Relaxed structures from a DFT study of Ti at the coincidence interface of Mo(110) with β-Si3N4(0001)

They can include metastable forms and reference structures, such as a clean host or a free molecule. Learned potentials proposed many of the starting structures, and made any amorphous part.

A slab (Mo90N64Si48Ti), relaxed in r2SCAN with the first 43 atoms held:
203
Lattice="0 7.7175 0 -13.6428 0 0 0 0 36.51" pbc="T T F"
N -2.222 1.028 15.489
N -11.529 1.501 15.456
N -6.637 1.457 15.515
Si -1.19 2.458 15.539
N -9.056 4.964 15.523
N -4.761 5.199 15.489
N -13.46 5.405 15.544
Si -8.401 1.648 15.637
Si -4.013 3.615 15.604
N -2.261 3.849 15.639
Si -1.586 5.47 15.646
Si -10.848 7.625 15.613
Si -7.99 6.339 15.655
N -9.079 0.025 15.752
Si -12.052 2.371 16.849
Si -2.784 0.249 16.934
Si -5.623 1.343 16.92
N -0.108 2.521 16.851
Si -5.175 6.053 16.932
N -4.514 7.683 16.855
N -8.998 2.539 17.006
N -4.45 2.666 16.996
N -11.335 4.028 17.02
Si -9.538 4.213 17.011
Si -12.49 5.491 16.966
N -6.906 6.341 17.044
N -11.491 6.929 17.059
N -2.11 6.243 17.164
Mo -10.009 7.399 18.808
Mo -0.08 2.378 18.908
Mo -10.734 2.497 18.911
Mo -8.019 2.453 18.875
Mo -2.741 2.455 18.899
Mo -0.84 5.131 18.929
Mo -3.559 5.167 18.913
Mo -12.633 7.645 18.93
Mo -7.268 7.608 18.887
Mo -5.392 2.706 18.978
Mo -6.336 5.132 18.998
Mo -1.684 7.586 19.049
Mo -4.545 7.692 19.109
Mo -11.815 4.852 19.179
Mo -9.018 5.067 19.243
N -2.338 4.334 6.599
N -9.215 0.078 6.707
Ti -0.117 1.156 6.672
Si -11.149 7.451 6.692
Si -0.76 3.568 6.766
N -4.934 5.347 6.844
N -1.703 7.691 6.841
N -6.704 1.499 6.911
N -9.15 4.964 6.931
N -11.882 1.338 6.988
Si -3.963 4.096 7.092
N -0.048 5.137 7.126
Si -1.598 5.935 7.13
Si -8.379 6.357 7.149
Si -8.297 1.455 7.152
N -4.577 0.077 8.2
Si -5.627 1.506 8.193
N -4.419 2.869 8.24
Si -5.373 6.175 8.219
Si -2.83 0.07 8.325
N -0.269 2.45 8.276
N -11.407 3.909 8.285
Si -9.627 4.108 8.275
Si -12.035 2.319 8.367
N -8.998 2.448 8.368
Si -12.466 5.298 8.371
N -7.133 6.42 8.357
N -11.464 6.713 8.361
N -2.308 6.186 8.654
N -2.276 0.988 9.723
N -6.592 1.537 9.745
N -4.898 5.27 9.738
N -9.124 0.029 9.771
N -11.626 1.441 9.797
Si -8.374 1.647 9.815
Si -1.272 2.406 9.759
Si -4.07 3.702 9.769
N -2.291 3.811 9.796
N -9.12 4.894 9.799
Si -8.083 6.32 9.832
Si -10.895 7.548 9.772
N -13.448 5.309 9.856
Si -1.573 5.397 9.939
N -4.576 0.007 11.181
Si -2.817 0.173 11.201
Si -5.617 1.441 11.182
Si -12.122 2.289 11.219
N -0.251 2.412 11.189
N -4.544 2.84 11.208
N -11.399 3.894 11.242
Si -9.633 4.077 11.237
Si -5.315 6.117 11.193
N -8.873 2.482 11.257
Si -12.435 5.319 11.268
N -7.076 6.318 11.256
N -2.065 6.301 11.332
N -11.379 6.731 11.255
N -2.289 1.026 12.634
N -11.61 1.447 12.647
N -6.602 1.468 12.644
Si -1.236 2.443 12.643
N -4.82 5.255 12.639
N -9.093 0.034 12.729
Si -8.365 1.64 12.702
Si -4.038 3.671 12.668
N -2.275 3.861 12.697
N -9.106 4.915 12.679
N -13.428 5.347 12.714
Si -8.05 6.328 12.715
Si -10.85 7.572 12.694
Si -1.557 5.468 12.757
N -4.566 0 14.105
Si -2.808 0.192 14.079
Si -5.612 1.427 14.081
Si -12.103 2.325 14.056
N -0.225 2.449 14.064
N -8.861 2.484 14.148
N -4.526 2.812 14.111
Si -9.604 4.088 14.127
Si -12.42 5.354 14.132
Si -5.286 6.101 14.087
N -11.38 3.932 14.15
N -7.044 6.316 14.151
N -2.08 6.308 14.184
N -11.357 6.759 14.161
Mo -11.742 1.157 21.085
Mo -9.005 1.201 21.11
Mo -1.759 3.776 21.105
Mo -13.569 6.317 21.148
Mo -6.295 1.241 21.183
Mo -3.563 1.245 21.162
Mo -0.848 1.193 21.208
Mo -12.669 3.71 21.193
Mo -7.19 3.77 21.232
Mo -4.475 3.813 21.184
Mo -10.841 6.346 21.191
Mo -2.662 6.338 21.179
Mo -8.094 6.413 21.231
Mo -5.404 6.36 21.187
Mo -9.903 3.725 21.252
Mo -13.574 2.464 23.394
Mo -10.84 2.468 23.404
Mo -8.107 2.479 23.422
Mo -5.373 2.492 23.407
Mo -2.656 2.498 23.402
Mo -11.759 5.054 23.41
Mo -9.03 5.063 23.431
Mo -6.3 5.058 23.419
Mo -3.565 5.066 23.401
Mo -0.836 5.05 23.394
Mo -12.655 7.618 23.407
Mo -9.944 7.636 23.399
Mo -7.206 7.642 23.4
Mo -4.473 7.639 23.413
Mo -1.748 7.631 23.392
Mo -11.755 1.195 25.629
Mo -9.024 1.199 25.642
Mo -6.294 1.205 25.641
Mo -3.562 1.202 25.629
Mo -0.837 1.2 25.624
Mo -12.662 3.768 25.632
Mo -9.935 3.769 25.634
Mo -7.203 3.774 25.643
Mo -4.474 3.777 25.641
Mo -1.745 3.771 25.627
Mo -13.574 6.343 25.63
Mo -10.844 6.345 25.643
Mo -8.116 6.349 25.645
Mo -2.654 6.345 25.633
Mo -5.383 6.353 25.639
Mo -13.572 2.484 27.871
Mo -10.845 2.488 27.879
Mo -8.117 2.487 27.879
Mo -5.382 2.485 27.878
Mo -2.654 2.484 27.873
Mo -11.755 5.057 27.874
Mo -9.024 5.062 27.883
Mo -6.295 5.058 27.88
Mo -3.565 5.057 27.875
Mo -0.837 5.058 27.875
Mo -12.664 7.632 27.875
Mo -9.938 7.631 27.878
Mo -7.205 7.633 27.881
Mo -4.476 7.629 27.877
Mo -1.749 7.63 27.874
Mo -11.758 1.2 30.003
Mo -9.027 1.202 30.006
Mo -6.295 1.198 30.003
Mo -3.563 1.201 30.005
Mo -0.839 1.201 30.003
Mo -12.662 3.773 30.005
Mo -9.938 3.771 30.005
Mo -7.203 3.773 30.004
Mo -4.471 3.773 30.003
Mo -1.744 3.773 29.999
Mo -13.574 6.344 30.002
Mo -10.845 6.347 30.007
Mo -8.118 6.343 30.005
Mo -5.385 6.345 30.004
Mo -2.656 6.347 30.001

A slab (Mo90N64Si48Ti), relaxed in r2SCAN with the first 43 atoms held:
203
Lattice="0 7.7175 0 -13.6428 0 0 0 0 36.51" pbc="T T F"
N -2.222 1.028 15.489
N -11.529 1.501 15.456
N -6.637 1.457 15.515
Si -1.19 2.458 15.539
N -9.056 4.964 15.523
N -4.761 5.199 15.489
N -13.46 5.405 15.544
Si -8.401 1.648 15.637
Si -4.013 3.615 15.604
N -2.261 3.849 15.639
Si -1.586 5.47 15.646
Si -10.848 7.625 15.613
Si -7.99 6.339 15.655
N -9.079 0.025 15.752
Si -12.052 2.371 16.849
Si -2.784 0.249 16.934
Si -5.623 1.343 16.92
N -0.108 2.521 16.851
Si -5.175 6.053 16.932
N -4.514 7.683 16.855
N -8.998 2.539 17.006
N -4.45 2.666 16.996
N -11.335 4.028 17.02
Si -9.538 4.213 17.011
Si -12.49 5.491 16.966
N -6.906 6.341 17.044
N -11.491 6.929 17.059
N -2.11 6.243 17.164
Mo -10.009 7.399 18.808
Mo -0.08 2.378 18.908
Mo -10.734 2.497 18.911
Mo -8.019 2.453 18.875
Mo -2.741 2.455 18.899
Mo -0.84 5.131 18.929
Mo -3.559 5.167 18.913
Mo -12.633 7.645 18.93
Mo -7.268 7.608 18.887
Mo -5.392 2.706 18.978
Mo -6.336 5.132 18.998
Mo -1.684 7.586 19.049
Mo -4.545 7.692 19.109
Mo -11.815 4.852 19.179
Mo -9.018 5.067 19.243
Ti -0.26 1.149 6.603
N -2.345 4.36 6.613
N -9.182 0.076 6.743
Si -0.748 3.59 6.715
N -1.824 7.682 6.8
N -11.916 1.254 6.944
N -6.683 1.49 6.905
N -9.17 4.975 6.93
N -4.961 5.338 6.855
Si -10.992 7.522 6.877
Si -3.963 4.104 7.098
N -0.047 5.202 7.091
Si -1.629 5.95 7.128
Si -8.266 1.476 7.166
Si -8.342 6.33 7.169
N -4.589 0.074 8.219
Si -5.615 1.509 8.202
N -4.417 2.871 8.245
N -11.422 3.874 8.248
Si -5.364 6.171 8.236
Si -2.843 0.074 8.322
Si -12.093 2.275 8.321
N -0.263 2.517 8.269
Si -9.652 4.101 8.275
N -8.987 2.451 8.369
Si -12.483 5.272 8.357
N -7.127 6.413 8.376
N -11.417 6.67 8.377
N -2.306 6.2 8.666
N -2.274 1.002 9.713
N -6.593 1.539 9.746
Si -1.259 2.422 9.738
N -4.894 5.268 9.746
N -9.124 0.028 9.777
N -11.644 1.423 9.774
Si -8.369 1.647 9.825
Si -4.062 3.701 9.776
N -2.291 3.82 9.802
N -9.13 4.891 9.795
N -13.443 5.313 9.848
Si -8.087 6.314 9.846
Si -10.893 7.545 9.801
Si -1.574 5.403 9.941
N -4.573 0.009 11.182
Si -2.81 0.183 11.195
Si -5.614 1.441 11.187
Si -12.128 2.281 11.204
N -0.251 2.416 11.185
N -4.545 2.84 11.211
N -11.4 3.886 11.229
Si -9.638 4.073 11.239
Si -5.309 6.119 11.198
N -8.875 2.481 11.26
Si -12.438 5.309 11.266
N -7.076 6.314 11.26
N -2.058 6.309 11.334
N -11.377 6.721 11.263
N -2.289 1.03 12.633
N -11.611 1.445 12.638
N -6.603 1.467 12.645
Si -1.234 2.445 12.639
N -4.818 5.256 12.641
N -9.094 0.032 12.728
Si -8.365 1.638 12.706
Si -4.036 3.671 12.671
N -2.274 3.863 12.697
N -9.108 4.914 12.677
N -13.427 5.343 12.711
Si -8.051 6.326 12.72
Si -10.852 7.572 12.7
Si -1.557 5.47 12.757
N -4.566 0.001 14.103
Si -2.806 0.194 14.078
Si -5.611 1.427 14.083
Si -12.104 2.323 14.053
N -0.224 2.449 14.062
N -8.862 2.484 14.148
N -4.526 2.812 14.111
N -11.38 3.931 14.144
Si -9.605 4.088 14.129
Si -12.422 5.352 14.132
Si -5.284 6.102 14.09
N -7.044 6.315 14.151
N -2.079 6.309 14.183
N -11.358 6.757 14.162
Mo -11.741 1.157 21.085
Mo -9.004 1.202 21.11
Mo -1.758 3.776 21.105
Mo -13.568 6.318 21.148
Mo -6.294 1.241 21.184
Mo -3.562 1.245 21.162
Mo -0.847 1.193 21.208
Mo -12.668 3.71 21.193
Mo -7.19 3.77 21.232
Mo -4.474 3.813 21.184
Mo -10.841 6.347 21.19
Mo -2.661 6.339 21.179
Mo -8.093 6.414 21.231
Mo -5.404 6.361 21.187
Mo -9.902 3.725 21.252
Mo -13.573 2.465 23.394
Mo -10.839 2.469 23.404
Mo -8.106 2.48 23.422
Mo -5.372 2.493 23.407
Mo -2.656 2.498 23.402
Mo -11.758 5.055 23.41
Mo -9.029 5.064 23.431
Mo -6.299 5.059 23.419
Mo -3.564 5.067 23.401
Mo -0.835 5.051 23.394
Mo -12.654 7.619 23.406
Mo -9.943 7.637 23.399
Mo -7.205 7.643 23.4
Mo -4.472 7.64 23.413
Mo -1.747 7.632 23.392
Mo -11.754 1.196 25.629
Mo -9.023 1.2 25.642
Mo -6.293 1.206 25.641
Mo -3.561 1.204 25.629
Mo -0.836 1.201 25.624
Mo -12.66 3.77 25.632
Mo -9.934 3.77 25.634
Mo -7.201 3.775 25.643
Mo -4.472 3.778 25.641
Mo -1.744 3.772 25.627
Mo -13.573 6.344 25.63
Mo -10.843 6.346 25.643
Mo -2.653 6.346 25.633
Mo -8.115 6.35 25.645
Mo -5.382 6.354 25.639
Mo -13.571 2.486 27.871
Mo -10.843 2.489 27.879
Mo -8.116 2.488 27.879
Mo -5.381 2.486 27.879
Mo -2.653 2.486 27.873
Mo -11.754 5.058 27.874
Mo -9.022 5.063 27.883
Mo -6.293 5.059 27.88
Mo -3.564 5.059 27.875
Mo -0.836 5.059 27.875
Mo -12.663 7.633 27.875
Mo -9.936 7.632 27.878
Mo -7.204 7.635 27.881
Mo -4.475 7.631 27.877
Mo -1.747 7.631 27.874
Mo -11.756 1.202 30.003
Mo -9.025 1.203 30.006
Mo -6.293 1.2 30.003
Mo -3.561 1.202 30.005
Mo -0.837 1.203 30.003
Mo -12.66 3.775 30.005
Mo -9.937 3.773 30.005
Mo -7.202 3.775 30.004
Mo -4.47 3.774 30.003
Mo -1.742 3.775 29.999
Mo -13.572 6.345 30.002
Mo -10.843 6.349 30.007
Mo -8.116 6.345 30.005
Mo -5.383 6.347 30.004
Mo -2.654 6.348 30.001

A slab (Mo90N64Si48Ti, net moment 2 μB), relaxed in r2SCAN with the first 43 atoms held:
203
Lattice="0 7.7175 0 -13.6428 0 0 0 0 36.51" pbc="T T F"
N -2.222 1.028 15.489
N -11.529 1.501 15.456
N -6.637 1.457 15.515
Si -1.19 2.458 15.539
N -9.056 4.964 15.523
N -4.761 5.199 15.489
N -13.46 5.405 15.544
Si -8.401 1.648 15.637
Si -4.013 3.615 15.604
N -2.261 3.849 15.639
Si -1.586 5.47 15.646
Si -10.848 7.625 15.613
Si -7.99 6.339 15.655
N -9.079 0.025 15.752
Si -12.052 2.371 16.849
Si -2.784 0.249 16.934
Si -5.623 1.343 16.92
N -0.108 2.521 16.851
Si -5.175 6.053 16.932
N -4.514 7.683 16.855
N -8.998 2.539 17.006
N -4.45 2.666 16.996
N -11.335 4.028 17.02
Si -9.538 4.213 17.011
Si -12.49 5.491 16.966
N -6.906 6.341 17.044
N -11.491 6.929 17.059
N -2.11 6.243 17.164
Mo -10.009 7.399 18.808
Mo -0.08 2.378 18.908
Mo -10.734 2.497 18.911
Mo -8.019 2.453 18.875
Mo -2.741 2.455 18.899
Mo -0.84 5.131 18.929
Mo -3.559 5.167 18.913
Mo -12.633 7.645 18.93
Mo -7.268 7.608 18.887
Mo -5.392 2.706 18.978
Mo -6.336 5.132 18.998
Mo -1.684 7.586 19.049
Mo -4.545 7.692 19.109
Mo -11.815 4.852 19.179
Mo -9.018 5.067 19.243
Ti -0.258 1.149 6.6
N -2.346 4.36 6.612
N -9.181 0.076 6.741
Si -0.749 3.59 6.714
N -1.822 7.683 6.8
N -11.915 1.253 6.943
N -6.682 1.491 6.904
N -9.17 4.975 6.929
N -4.96 5.339 6.854
Si -10.99 7.522 6.878
Si -3.963 4.105 7.098
N -0.047 5.201 7.091
Si -1.629 5.95 7.127
Si -8.265 1.476 7.165
Si -8.342 6.33 7.168
N -4.588 0.075 8.217
Si -5.614 1.509 8.202
N -4.417 2.872 8.244
N -11.422 3.873 8.246
Si -5.363 6.172 8.235
Si -2.842 0.075 8.321
Si -12.094 2.275 8.319
N -0.263 2.519 8.268
Si -9.652 4.101 8.274
N -8.987 2.451 8.368
Si -12.483 5.271 8.356
N -7.126 6.413 8.375
N -11.416 6.669 8.376
N -2.305 6.2 8.665
N -2.274 1.002 9.713
N -6.592 1.539 9.746
Si -1.259 2.423 9.737
N -4.893 5.269 9.745
N -9.124 0.028 9.776
N -11.644 1.423 9.772
Si -8.369 1.647 9.824
Si -4.061 3.702 9.775
N -2.291 3.821 9.802
N -9.13 4.89 9.794
N -13.443 5.313 9.848
Si -8.087 6.314 9.845
Si -10.893 7.545 9.8
Si -1.574 5.404 9.94
N -4.572 0.01 11.181
Si -2.809 0.183 11.194
Si -5.614 1.441 11.186
Si -12.128 2.281 11.203
N -0.252 2.416 11.184
N -4.545 2.841 11.211
N -11.4 3.886 11.228
Si -9.638 4.073 11.238
Si -5.309 6.119 11.198
N -8.875 2.481 11.259
Si -12.438 5.309 11.265
N -7.076 6.314 11.26
N -2.057 6.31 11.333
N -11.377 6.721 11.262
N -2.289 1.031 12.633
N -11.611 1.445 12.637
N -6.603 1.467 12.644
Si -1.234 2.445 12.639
N -4.818 5.256 12.641
N -9.093 0.032 12.728
Si -8.365 1.638 12.706
Si -4.036 3.671 12.67
N -2.274 3.864 12.696
N -9.108 4.913 12.677
N -13.427 5.343 12.711
Si -8.051 6.326 12.72
Si -10.852 7.572 12.7
Si -1.557 5.471 12.757
N -4.566 0.001 14.103
Si -2.806 0.194 14.078
Si -5.611 1.427 14.083
Si -12.104 2.323 14.052
N -0.224 2.449 14.061
N -8.862 2.483 14.148
N -4.526 2.812 14.111
N -11.38 3.931 14.144
Si -9.605 4.088 14.129
Si -12.422 5.352 14.132
Si -5.284 6.102 14.09
N -7.044 6.315 14.151
N -2.078 6.31 14.183
N -11.358 6.757 14.162
Mo -11.741 1.158 21.085
Mo -9.005 1.202 21.11
Mo -1.758 3.776 21.105
Mo -13.568 6.318 21.148
Mo -6.294 1.241 21.183
Mo -3.562 1.245 21.162
Mo -0.847 1.193 21.208
Mo -12.668 3.71 21.193
Mo -7.189 3.77 21.232
Mo -4.474 3.814 21.184
Mo -10.84 6.347 21.191
Mo -2.661 6.339 21.179
Mo -8.093 6.414 21.231
Mo -5.403 6.361 21.187
Mo -9.903 3.726 21.252
Mo -13.573 2.465 23.394
Mo -10.839 2.469 23.404
Mo -8.106 2.48 23.422
Mo -5.372 2.494 23.407
Mo -2.655 2.499 23.402
Mo -11.758 5.055 23.41
Mo -9.028 5.064 23.43
Mo -6.298 5.059 23.419
Mo -3.564 5.068 23.401
Mo -0.835 5.051 23.394
Mo -12.654 7.619 23.406
Mo -9.943 7.637 23.399
Mo -7.205 7.643 23.4
Mo -4.472 7.64 23.413
Mo -1.747 7.632 23.392
Mo -11.753 1.197 25.629
Mo -9.022 1.201 25.642
Mo -6.293 1.206 25.641
Mo -3.561 1.204 25.629
Mo -0.835 1.201 25.624
Mo -12.66 3.77 25.632
Mo -9.934 3.771 25.634
Mo -7.201 3.775 25.643
Mo -4.472 3.778 25.641
Mo -1.744 3.773 25.627
Mo -13.573 6.345 25.629
Mo -10.842 6.347 25.643
Mo -2.652 6.347 25.633
Mo -8.115 6.351 25.645
Mo -5.382 6.355 25.639
Mo -13.571 2.486 27.87
Mo -10.843 2.49 27.879
Mo -8.116 2.488 27.879
Mo -5.381 2.487 27.878
Mo -2.653 2.486 27.873
Mo -11.753 5.059 27.873
Mo -9.022 5.064 27.882
Mo -6.293 5.06 27.88
Mo -3.563 5.06 27.875
Mo -0.836 5.06 27.875
Mo -12.663 7.634 27.875
Mo -9.936 7.633 27.878
Mo -7.203 7.635 27.881
Mo -4.474 7.631 27.877
Mo -1.747 7.632 27.874
Mo -11.756 1.203 30.004
Mo -9.025 1.204 30.005
Mo -6.293 1.201 30.003
Mo -3.561 1.203 30.005
Mo -0.836 1.204 30.003
Mo -12.66 3.775 30.005
Mo -9.936 3.773 30.004
Mo -7.201 3.776 30.004
Mo -4.469 3.775 30.003
Mo -1.742 3.775 29.999
Mo -13.572 6.346 30.002
Mo -10.843 6.349 30.007
Mo -8.116 6.346 30.005
Mo -5.383 6.348 30.004
Mo -2.654 6.349 30.001
